| Formula | Symmetry | System | Theory | Result |
|---|---|---|---|---|
| Hg$_3$ZnS$_4$ | R3m, rhombohedral | - | HISS | computed energy band gap 1.25 eV |
| epsilon-Au$_3$In | - | under biaxial strain of -0.75% in the (001) plane | MACE-MPA-0 (machine-learned potential) | wavenumber of the lowest-lying optical phonon at the Brillouin zone centre (negative if imaginary) 33.63 cm-1 |
| Rh$_2$Zr$_3$Cd | Fmmm, orthorhombic | at the lattice parameters of Rh$_2$CdIn$_3$ | r²SCAN | wavenumber of the lowest-lying optical phonon at the Brillouin zone centre (negative if imaginary) -86.45 cm-1 |
| KNaMgTe$_2$ | I$\bar{4}$m2, tetragonal | - | WC | B$_0$ 19 GPa |